Computed values

With PET-OMat-S (machine-learned potential), we obtain for Al4P3As [Pmm2] an energy relative to the Amm2 order of -0.955 meV/atom.

With DFT (PBEsol), we obtain for ordered Ba0.5Sr0.5TiO3 [P4/mmm] (remark: doubtful: the cells may differ in a second way, such as a distortion that only some of them made, so their differences needn't come from the stated change) an energy relative to the Amm2 order of 4.264 meV/atom.

With r2SCAN meta-GGA, we obtain for ordered In1.5Al0.5PN [Ima2] an energy relative to the Amm2 order of -42.76 meV/atom.

With DFT (PBEsol), we obtain for ordered Ba0.5Sr0.5ZrO3 [Fm-3m] an energy relative to the Amm2 order of 3.848 meV/atom.

Calculations on Sr2ScNbO6 [I4/mmm] with DFT (PBEsol) yield an energy relative to the Amm2 order of -35.62 meV/atom.

With r2SCAN meta-GGA, we obtain for Nb2WCN2 [Ima2] (remark: doubtful: it includes the strain energy of another functional's geometry) an energy relative to the Amm2 order of 5.519 meV/atom.

With DFT-LDA, we obtain for CoNi2B3 [C2/m] (remark: doubtful: it includes the strain energy of another functional's geometry) an energy relative to the Amm2 order of -1.632 meV/atom.

Calculations on ordered Ta0.5Nb0.5B [Cc] with DFT (PBE) (remark: doubtful: it includes the strain energy of another functional's geometry) yield an energy relative to the Amm2 order of 0.005 meV/atom.

With PW91, we obtain for ordered Zr1.5Ti0.5N [Imma] (Ima2-type ordering) (remark: doubtful: it includes the strain energy of another functional's geometry) an energy relative to the Amm2 order of 6.224 meV/atom.

Calculations on Ga4NPAs2 [Amm2] (Imm2-ordered, unlike-pair fraction 50%) with SCAN (remark: doubtful: it includes the strain energy of another functional's geometry) yield an energy relative to the Amm2 order of -0.024 meV/atom.

With DFT (PBEsol), we obtain for YZr2Ni3Al3 [Ima2] (remark: doubtful: it includes the strain energy of another functional's geometry) an energy relative to the Amm2 order of -13.75 meV/atom.

Calculations on KLaTi2O6 [P4/mmm] with DFT-LDA yield an energy relative to the Amm2 order of 20.33 meV/atom.

Calculations on HfZrS3O [Pm] with DFT (PBE) yield an energy relative to the Amm2 order of -8.820 meV/atom.

Calculations on Ta2NbCN2 [Ima2] with AM05 (remark: doubtful: it includes the strain energy of another functional's geometry) yield an energy relative to the Amm2 order of -5.521 meV/atom.

Calculations on Hf3SnO8 [C2/c] with SevenNet-l3i5 (machine-learned potential) yield an energy relative to the Amm2 order of -2.499 meV/atom.

With TPSS, we obtain for WMoS3O [Imm2] (remark: doubtful: it includes the strain energy of another functional's geometry) an energy relative to the Amm2 order of 43.54 meV/atom.

Calculations on ordered In0.5Ga0.5P0.75Sb0.25 [Amm2] (Pm-type ordering) with DFT (PBE) (remark: doubtful: it includes the strain energy of another functional's geometry) yield an energy relative to the Amm2 order of 3.726 meV/atom.

Calculations on ScInN2 [P4/mmm] with PET-OMat-S (machine-learned potential) yield an energy relative to the Amm2 order of 12.15 meV/atom.

With DFT (PBEsol), we obtain for ordered Hf1.5Zr0.5N [Imma] (remark: doubtful: it includes the strain energy of another functional's geometry) an energy relative to the Amm2 order of 1.804 meV/atom.

With GFN1-xTB (tight binding), we obtain for PbSi3C4 [Amm2] (Imm2-type ordering) an energy relative to the Amm2 order of 0.006 meV/atom.

With revPBE, we obtain for ordered Mg0.25Cd0.5Zn0.25Se [Imm2] (remark: doubtful: it includes the strain energy of another functional's geometry) an energy relative to the Amm2 order of 4.911 meV/atom.